We ran r2SCAN with HSE06 band edges on Zn on Au's site in ZnAu2F8 in P21/c (remark: further charges may be stable) and found that its unpaired-spin count for q = 0 is 1 and its unpaired-spin count for q = -1 is 0.00.
When hole self-trapping in CuLaSTe in P2$_{1}$/c is calculated with DFT-r2SCAN (remark: no self-trapped carrier was found), the polaron self-trapping energy is 0.00 eV.
We ran r2SCAN+rVV10 with HSE06 band edges on a native S interstitial in stibnite S$_{3}$Sb$_{2}$ (remark: further charges may be stable) and found that its (0/+4) defect level above the top of the valence band is 0.55 eV, its (0/+4) defect level below the bottom of the conduction band is 1.28 eV, its (-2/0) defect level above the top of the valence band is 1.20 eV and its (-2/0) defect level below the bottom of the conduction band is 0.63 eV.
We ran CCSD(T) embedded in RPA+ on Fe hopping between interstitial positions in O$_{2}$Ti (rutile, q=+3, unpaired electrons: 3) (remark: The test that the top is a first-order saddle didn't settle; If the spin changes on the way, to 5 unpaired electrons, the barrier in r2SCAN could be as low as 0.20 eV; In HSE06 the form with 5 unpaired electrons is 0.30 eV lower, and its own barrier is 0.24 eV; this method missed its lab check) and found that its activation energy for migration along [0 0 1] is 0.70 eV.
We ran r2SCAN+rVV10 on AsPSb$_{2}$ in Cm and found that its monolayer thickness t (top to bottom atomic plane) is 2.72 angstrom, its basal spacing of the crystal is 5.81 angstrom and its d$_{min}$ (interlayer, atom to atom) is 3.79 angstrom.
When the (100) surface of alpha-La$_{2}$S$_{3}$ (S termination above S and LaS, from the bulk band edges) is calculated with r2SCAN+rVV10, the EA is 4.81 eV.
When a disordered solid solution of V$_{0.875}$Ti$_{0.125}$O$_{2}$ in Pmma is calculated with r2SCAN+U (remark: The cell didn't keep the structure that is given, since the atoms of one kind of site moved 0.17 Å together, so its values are those of a distorted form), the average sphere-integrated spin moment magnitude per V atom is 0.82 μ_B.
When the (210) surface of CoFeP in Pnma (P termination above Fe) is calculated with DFT-r2SCAN, the displacement of surface phosphorus atoms away from the middle of the slab is 0.18 angstrom.